Calculated properties

Na2ZnPtO4 in P2/c, no. 13, temperature: 600, bands: hse06, carriers: holes, doping: 19 by derived from AMSET without the carriers' screening of phonons (r2SCAN's bands fitted to HSE06's, with spin-orbit coupling), and from the phonons' Boltzmann equation (r2SCAN) -> peak p-type ZT at 600 K with the lattice thermal conductivity scaled from 300 K 0.0175